A silicon atom occupying a hafnium lattice site adjacent to a vacant oxygen site in ferroelectric orthorhombic hafnium oxide (charge -3, spin 1/2, on the O site with 3 Hf at a mean 2.10 Å, about C1 symmetry, nucleus: O with 3 Hf at 2.04 to 2.10 Å, 2.89 Å from the atom with the most spin) was studied in HSE06 hybrid DFT (remark: the electron may be partly the host's own), where its PAW-sphere p spin population of the atom equals 0.014 electrons.
Within HSE06 hybrid DFT, a magnesium atom occupying a boron lattice site adjacent to a magnesium atom occupying a boron lattice site in cubic boron nitride (charge 0, spin 1, about C2v symmetry, nucleus: N with 4 B at 1.53 to 1.58 Å, 4.83 Å from the atom with the most spin, mean of 2 alike) (remark: probably depends on the cell's size) is found to have a PAW-sphere p spin population of the atom of 0.051 electrons.
Within HSE06 hybrid DFT, an arsenic atom occupying a nitrogen lattice site adjacent to an interstitial hydrogen atom in α-gallium nitride (charge 0, spin 1/2, about Cs symmetry, nucleus: N with 4 Ga at 1.93 to 1.95 Å, 4.75 Å from the atom with the most spin, mean of 2 alike) (remark: this charge is never the stable one) is found to have a PAW-sphere p spin population of the atom of 0.005 electrons.
Within HSE06 hybrid DFT, a nitrogen atom occupying an oxygen lattice site adjacent to an interstitial copper atom in alpha-alumina (charge +2, spin 1, about C1 symmetry, nucleus: N with 4 Al at 1.90 to 2.03 Å and 1 Cu at 1.94 Å, part of the defect, 1.94 Å from the atom with the most spin) is found to have a PAW-sphere p spin population of the atom of 0.307 electrons.
Within HSE06 hybrid DFT, a chlorine atom occupying an oxygen lattice site adjacent to a magnesium atom occupying a gallium lattice site in β-gallium oxide (charge +1, spin 1/2, on the O site with 3 Ga at a mean 1.91 Å and the Ga site with 6 O at a mean 2.00 Å, about C1 symmetry, nucleus: O with 3 Ga at 1.85 to 1.93 Å, 2.74 Å from the atom with the most spin) is found to have a PAW-sphere p spin population of the atom of 0.029 electrons.
Within HSE06 hybrid DFT, a ruthenium atom occupying a zirconium lattice site in monoclinic zirconia (P21/c, no. 14) (charge +2, spin 1, about C1 symmetry, nucleus: O with 1 Ru at 1.90 Å and 2 Zr at 2.21 to 2.22 Å, 1.9 Å from the atom with the most spin) (remark: the ground state is unsure) is found to have a PAW-sphere p spin population of the atom of 0.171 electrons.
Within HSE06 hybrid DFT, Au on Hf's site in HfZrO4 (Pc) (polar orthorhombic phase, Hf and Zr in alternate (001) planes, charge 0, spin 1/2, about C1 symmetry, nucleus: O with 2 Hf at 2.04 to 2.12 Å and 1 Zr at 2.16 Å, 2.52 Å from the atom with the most spin) is found to have a PAW-sphere p spin population of the atom of 0.046 electrons.
A boron atom occupying a silicon lattice site adjacent to a fluorine atom occupying an oxygen lattice site in hafnium silicate (I41/amd, no. 141) (charge -1, spin 1/2, about Cs symmetry, nucleus: O with 1 Si at 1.65 Å and 2 Hf at 2.08 to 2.25 Å, 2.85 Å from the atom with the most spin, mean of 2 alike) was studied in HSE06 hybrid DFT (remark: this charge is never the stable one), where its PAW-sphere p spin population of the atom equals 0.029 electrons.
Within HSE06 hybrid DFT, an aluminum atom occupying a silicon lattice site adjacent to a zirconium atom occupying a silicon lattice site in quartz (silica) (P3221, no. 154) (charge 0, spin 1/2, about C1 symmetry, nucleus: O with 1 Si at 1.61 Å and 1 Al at 1.73 Å, 2.39 Å from the atom with the most spin) (remark: HSE06, which gave the structure, may spread the hole too far) is found to have a PAW-sphere p spin population of the atom of 0.206 electrons.
Ni on Y's site in cubic Y2O3 (Ia-3) (charge -2, spin 1/2, on the Y site with 6 O at a mean 2.28 Å, about C1 symmetry, nucleus: O with 1 Ni at 2.06 Å and 3 Y at 2.22 to 2.29 Å, 2.06 Å from the atom with the most spin) was studied in HSE06 hybrid DFT, where its PAW-sphere p spin population of the atom equals 0.014 electrons.
Be on Al's site next to C on N's site in wurtzite AlN (P63mc) (charge -1, spin 1/2, about C3v symmetry, nucleus: N with 1 Be at 1.77 Å and 3 Al at 1.88 to 1.89 Å, 3.09 Å from the atom with the most spin, mean of 3 alike) was studied in HSE06 hybrid DFT, where its PAW-sphere p spin population of the atom equals 0.021 electrons.
A tantalum atom occupying a tin lattice site adjacent to a zinc atom occupying a tin lattice site in rutile tin dioxide (P42/mnm, no. 136) (charge +1, spin 1, about C1 symmetry, nucleus: O with 2 Sn at 2.19 to 2.21 Å and 1 Zn at 2.22 Å, 2.88 Å from the atom with the most spin) was studied in HSE06 hybrid DFT, where its PAW-sphere p spin population of the atom equals 0.735 electrons.
Within HSE06 hybrid DFT, La on Zr's site next to La on Zr's site in ZrSiO4 (I41/amd) (charge -1, spin 1/2, about Cs symmetry, nucleus: O with 1 Si at 1.62 Å and 2 La at 2.39 to 2.41 Å, with the most spin) is found to have a PAW-sphere p spin population of the atom of 0.369 electrons.
Within HSE06 hybrid DFT, a fluorine atom occupying an oxygen lattice site adjacent to a magnesium atom occupying a titanium lattice site in rutile (titanium dioxide) (charge 0, spin 1/2, about C1 symmetry, nucleus: Ti with 5 O at 1.81 to 2.06 Å and 1 F at 2.09 Å, 2.06 Å from the atom with the most spin) (remark: this charge is never the stable one) is found to have a PAW-sphere p spin population of the atom of -0.003 electrons and an atomic d spin population ρd (PAW sphere) of -0.021 electrons.
A lithium atom occupying a magnesium lattice site in magnesium oxide (Fm-3m, no. 225) (charge 0, spin 1/2, about C4v symmetry, nucleus: O with 5 Mg at 2.14 to 2.21 Å and 1 Li at 2.30 Å, with the most spin) was studied in HSE06 hybrid DFT (remark: HSE06, which gave the structure, may spread the hole too far), where its PAW-sphere p spin population of the atom equals 0.536 electrons.
Zn on Ge's site in rutile GeO2 (P42/mnm) (charge 0, spin 1, about Cs symmetry, nucleus: O with 3 Ge at 1.89 to 1.90 Å, 2.63 Å from the atom with the most spin, mean of 2 alike) was studied in HSE06 hybrid DFT, where its PAW-sphere p spin population of the atom equals 0.028 electrons.